Simulation summary

PtPbO3 (space group Cmcm) | MACE-MPA-0 (machine-learned potential) | Voigt–Reuss–Hill shear modulus 32.58 GPa | polycrystalline Young's modulus (Hill) 86.45 GPa | ν (Hill average) 0.327 | longitudinal wave velocity of the polycrystalline aggregate 3.428 km/s | isotropic aggregate VS 1.739 km/s | θD from elastic constants 241.4 K
Ir3U (space group Pm-3m) | PET-OMat-S (machine-learned potential) | Voigt–Reuss–Hill shear modulus 133.9 GPa | polycrystalline Young's modulus (Hill) 342.9 GPa | C11 416.2 GPa | C12 181.6 GPa | C44 146.4 GPa | ν (Hill average) 0.280
Hg3STe2 (space group P3m1) | Stillinger-Weber (force field) | Voigt–Reuss–Hill shear modulus 16.11 GPa | polycrystalline Young's modulus (Hill) 43.52 GPa | C11 70.87 GPa | C12 39.44 GPa | C13 35.51 GPa | C33 76.11 GPa
InSc4MgC2 (space group P-6m2) | PET-OMat-S (machine-learned potential) | Voigt–Reuss–Hill shear modulus 33.59 GPa | polycrystalline Young's modulus (Hill) 85.79 GPa | C11 146.8 GPa | C12 48.90 GPa | C13 20.21 GPa | C33 115.4 GPa
Ni2Pd2Co3Mn (space group P-4m2) | DFT (PBEsol) | Voigt–Reuss–Hill shear modulus 91.96 GPa | polycrystalline Young's modulus (Hill) 240.0 GPa | C11 276.2 GPa | C12 167.0 GPa | C13 169.8 GPa | C33 280.3 GPa
Fe2SrO6 (space group P6_3/mcm), on the lattice of SrRu2O6 | MACE-MPA-0 (machine-learned potential) | Voigt–Reuss–Hill shear modulus 26.28 GPa | polycrystalline Young's modulus (Hill) 67.40 GPa | C11 115.7 GPa | C12 38.83 GPa | C13 34.97 GPa | C33 52.60 GPa
NiTe2 (space group Pa-3) | DFT (PBEsol) | Voigt–Reuss–Hill shear modulus 40.83 GPa | polycrystalline Young's modulus (Hill) 107.0 GPa | C11 155.0 GPa | C12 62.97 GPa | C44 37.71 GPa | ν (Hill average) 0.310
AuNaSe (space group Cmme) | MACE-MPA-0 (machine-learned potential) | Voigt–Reuss–Hill shear modulus 8.22 GPa | polycrystalline Young's modulus (Hill) 22.16 GPa | ν (Hill average) 0.348 | longitudinal wave velocity of the polycrystalline aggregate 2.394 km/s | isotropic aggregate VS 1.155 km/s | θD from elastic constants 129.1 K
SnHfS3Se (space group Pm) | SevenNet-0+D3(BJ) (machine-learned potential) | Voigt–Reuss–Hill shear modulus 18.02 GPa | polycrystalline Young's modulus (Hill) 46.41 GPa | ν (Hill average) 0.288
C5H4Cl2OS2 (space group C2/c) | SevenNet-0+D3(BJ) (machine-learned potential) | Voigt–Reuss–Hill shear modulus 5.60 GPa | polycrystalline Young's modulus (Hill) 14.77 GPa | ν (Hill average) 0.318
Mn2CaK2Te4 (space group Cm) | PET-OMat-S (machine-learned potential) | Voigt–Reuss–Hill shear modulus 9.93 GPa | polycrystalline Young's modulus (Hill) 25.41 GPa | ν (Hill average) 0.279 | longitudinal wave velocity of the polycrystalline aggregate 2.861 km/s | isotropic aggregate VS 1.583 km/s | θD from elastic constants 161.5 K
GaY8Sb3Te4 (space group R-3m) | MACE-MPA-0 (machine-learned potential) | Voigt–Reuss–Hill shear modulus 32.57 GPa | polycrystalline Young's modulus (Hill) 81.60 GPa | C11 95.99 GPa | C12 28.59 GPa | C13 40.58 GPa | C33 83.57 GPa